Calculations on the aqueous cleavage of the Si-C bond of SiF3-CH3 (a cluster model of a low-k organosilicate) by HF (6 further explicit waters, etchant at 1 mol/L, an alternative to the lowest path found, associative path) with PBE0-D3(BJ)/SMD//B3LYP-D4 (remark: this method missed its lab check) yield an overall free-energy barrier ΔG‡ (25 °C, largest climb from the reactants or any earlier minimum) of 147.0 kJ/mol.
With ωB97M-V/C-PCM//B3LYP-D4, we obtain for the aqueous oxidation of the Si-Si bond of SiH2(OH)-SiH2CH3 (a cluster model of carbon-doped silicon) by HO2⁻ (3 further explicit waters, etchant at 1 mol/L, multistep oxidation) (remark: this method missed its lab check) an overall free-energy barrier ΔG‡ (25 °C, largest climb from the reactants or any earlier minimum) of 33.1 kJ/mol and a log10 of the pseudo-first-order Eyring rate constant per bond in s⁻¹ at 25 °C and 1 mol/L etchant of 7.0.